Computed values

PBEsol on HSE06 geometries run on beta-silicon nitride (P63/m, #176), P_{N}, charge -1, spin 1/2, on the N site with 3 Si at a mean 1.74 Å, about C1 symmetry, nucleus: Si with 4 N at 1.73 to 1.75 Å, 3.16 Å from the atom with the most spin (remark: this charge is never the stable one; the isotropic part lacks core polarization) finished: ²⁹Si a_iso = -100 MHz, A_dip(²⁹Si) (A∥ = A_iso + 2A_dip) = -3.63 MHz
PBEsol on HSE06 geometries run on diamond cubic silicon, Zr_{i}, charge +1, spin 3/2, about Td symmetry, nucleus: Si with 4 Si at 2.32 to 2.47 Å and 1 Zr at 2.53 Å, 2.53 Å from the atom with the most spin, mean of 4 alike (remark: the isotropic part lacks core polarization) finished: ²⁹Si a_iso = -11.4 MHz, A_dip(²⁹Si) (A∥ = A_iso + 2A_dip) = -0.16 MHz
PBEsol on HSE06 geometries run on zinc-blende SiGe (F-43m), interstitial Fe, an ordered alloy, charge 0, spin 1, about Td symmetry, nucleus: Si with 4 Ge at 2.40 Å, 6.05 Å from the atom with the most spin, mean of 12 alike (remark: the isotropic part lacks core polarization) finished: ²⁹Si a_iso = 0.62 MHz, A_dip(²⁹Si) (A∥ = A_iso + 2A_dip) = 0.02 MHz
r2SCAN on HSE06 geometries run on 4H-silicon carbide (P63mc, #186), V_{C}–V_{C}, 4H polytype, charge -1, spin 1/2, on the quasi-cubic site of C and the quasi-cubic site of C, about C1 symmetry, nucleus: Si with 3 C at 1.87 to 1.93 Å, 3.12 Å from the atom with the most spin (remark: the isotropic part lacks core polarization) finished: ²⁹Si a_iso = -112 MHz, A_dip(²⁹Si) (A∥ = A_iso + 2A_dip) = -10.1 MHz
DD-PBE0 on HSE06 geometries run on α-quartz silica, N_{O}–Ga_{Si}, charge 0, spin 1, about C1 symmetry, nucleus: Si with 3 O at 1.59 Å and 1 N at 1.77 Å, 1.77 Å from the atom with the most spin (remark: the isotropic part lacks core polarization) finished: ²⁹Si a_iso = 28.6 MHz, A_dip(²⁹Si) (A∥ = A_iso + 2A_dip) = -0.80 MHz
PBEsol on HSE06 geometries run on sinoite (disilicon dinitride oxide), O_{N}, charge 0, spin 1/2, about C1 symmetry, nucleus: Si with 1 O at 1.62 Å and 2 N at 1.75 Å, with the most spin (remark: this charge is never the stable one; the isotropic part lacks core polarization) finished: ²⁹Si a_iso = -946 MHz, A_dip(²⁹Si) (A∥ = A_iso + 2A_dip) = -55.6 MHz